{"formula": "tetragonal LaNiCuAl₂", "sg": "P4/nmm", "case": "(100) surface plane, 8.4 Å film", "xc": "SevenNet-0 (machine-learned potential)", "surface energy [J/m²]": 1.04}
{"formula": "monoclinic V₁₆SiC₄", "sg": "C2/m", "xc": "r2SCAN+D3(BJ)-ATM", "density of states within about 0.4 eV of the Fermi level [states/eV per atom]": 0.716}